crystal; symmetry; case; functional; calculated smallest direct gap [eV]
Sc3InAl2N6; Cm; (001) biaxial strain, ε = -0.75%; HSEsol; 2.281